Simulation summary

compound, space group, system, theory, remark, result
rhombohedral Ba2Mg17, R-3m, -, "r2SCAN, from the optical spectrum", -, plasma energy of the free electrons 3.31 eV
cubic Nb6PdHg, Pm-3, "wavelength: 633, thickness: 10", DFT (r2SCAN), -, least plasma energy over polarisations 3.65 eV; reflectance at 633 nm 64 %; plasmonic quality −ε1/ε2 at 633 nm 0.22; lightness L* 84; redness a* 0.00; yellowness b* 0.00
CsCuCd2Se3, Ama2, -, G0W0 with the Wannier-Mott model (from r2SCAN), with the binding by the Wannier-Mott model, computed optical gap by G0W0 and the Bethe-Salpeter equation 0.34 eV
monoclinic AgNbCl6, C2, orbitals: Ag Cl Nb, r2SCAN+rVV10, -, share of Nb d at the top of a free layer's filled states 3 %; share of Ag s at the bottom of a free layer's empty states 5 %; share of Ag d at the bottom of a free layer's empty states 0.0 %; share of Cl s at the bottom of a free layer's empty states 0.0 %; share of Cl p at the bottom of a free layer's empty states 22 %; share of Nb s at the bottom of a free layer's empty states 0.0 %